{"formula": "H-passivated Si(100)-2×1 (one H on every dimer atom) after H-to-I exchange at an areal density of 0.8 nm⁻²", "case": "recoil ejection of I from the surface, kick along the outward normal to the I atom, which has 1 I-Si bond to the surface and is outermost, 1.18 nm² cell at 0 K", "xc": "DFT (r2SCAN)", "length of the I-Si bond anchoring it to the surface prior to recoil [angstrom]": 2.48, "q_Bader of the kicked I (before the kick) [e]": -0.53}